Calculated properties

## indium(I) iodide (Cmcm, No. 63), uniaxial [010] strain of +0.8%
r²SCAN results
m$_{e}$*: 0.25 m_e

## NbCu$_{3}$S$_{2}$O$_{2}$ (Cmm2, No. 35)
GGA-PBEsol results
average volume per atom: 18.4 Å^3/atom